Calculated properties

[GW (G0W0 from PBE)] trigonal InAlN₂ (P3m1), -1.5% uniaxial strain along [0001]: calculated band gap = 1.86 eV [observed: Al0.5In0.5N (alloy, wurtzite, P63mc): optical gap 2.56 eV (film, sputtered on sapphire, degenerate n-type 10^20-10^21 cm-3, Burstein-Moss shifted)]
[DFT-PBEsol] Ni2AuAg (Pmm2), -1% uniaxial strain along [100]: calculated band gap = 0.00 eV
[GW (G0W0 from PBE)] orthorhombic barium titanate (Amm2): calculated band gap = 3.61 eV [observed: BaTiO3 (tetragonal, P4mm): band gap 3.3 eV]
[GW (G0W0 from PBE)] trigonal Al₂SeS (P3̄m1): calculated band gap = 2.13 eV
[vdW-DF-cx] CuAlO2 (I-42d): calculated band gap = 0.00 eV
[DFT-PBEsol] cubic PbSrRu₂O₆ (Fm3̄m), at 3 GPa: calculated band gap = 0.00 eV
[DFT-PBEsol] W3CrN4 (C2/m), at 10 GPa: calculated band gap = 0.00 eV
[DFT-PBEsol] CsGeClI2 (Pmmm): calculated band gap = 1.66 eV
[GW (G0W0 from PBE)] tetragonal CaTiO₂Te (P4/mmm): calculated band gap = 1.30 eV
[DFT-r2SCAN] Rb3As5O9 (P31m): calculated band gap = 3.57 eV
[HSE06@PBE] tetragonal RbLaHf₂O₆ (P4/mmm): calculated band gap = 5.17 eV
[PBE0] SrHF (F-43m): calculated band gap = 6.85 eV